Calculated properties

Within LDA, a freestanding sheet of ordered Mg₀.₅Cd₀.₅I₀.₅Cl₁.₅ (remark: doubtful: it includes the strain energy of another functional's geometry) is found to have a mixing energy relative to isostructural MgCdCl₄ and MgCdI₄ sheets of 1.556 meV atom⁻¹.